First-principles data

We ran HSE06 on r²SCAN geometries on an O atom (bonded to 1 Ga and 2 Zn; 2.82 Å from the defect) at an O vacancy holding one H (charge +1; as H on metal; the missing O was bonded to 3 In and 1 Zn; nearest metals Zn at 1.9 Å, In at 2.0 Å, In at 2.4 Å, In at 2.4 Å and Ga at 3.5 Å) in amorphous InGaZnO4 (remark: such values missed their lab check; a learned potential made the glass) and found that its quadrupole coupling C_Q of ¹⁷O is 5.85 MHz.